Computed values

compound	space group	theory	net moment [μB per atom]
Na2Cd2OsO6	C2/m	r2SCAN meta-GGA	0.00
barium vanadium oxide Ba₂VO₄	I4/mmm	r²SCAN+U	0.00